Calculated properties

With r2SCAN+D4 with independent particles and HSE06's gap, where absorption reaches 1 per μm, we obtain for Cl1 Se1 Y1 (Pmmn) (gap: HSE06, wavelength: 589, thickness: 500) (remark: by direct transitions alone, 0.62 eV above the indirect gap) an absorption onset (α = 1 μm⁻¹) of 3.82 eV.
Calculations on K2MgH4 (I4/mmm) with DD-r2SCANH yield a difference between the lowest direct and fundamental band gaps (E_dir − Eg) in DD-r2SCANH of 0.39 eV.
Calculations on Al2S3 (aluminum sulfide) (R-3c) with r²SCAN yield a density of 2.89 g cm⁻³ and a cohesive energy (E_coh) of 4.42 eV atom⁻¹. In experiments on Al2S3 (R-3c), the density is 2.36 g/cm³ (γ). In experiments on Al2S3 (P61), the cohesive energy is 4.59 eV per atom (heats of formation).
With r²SCAN, we obtain for elpasolite CLLB an average volume per atom of 36.3 Å^3/atom.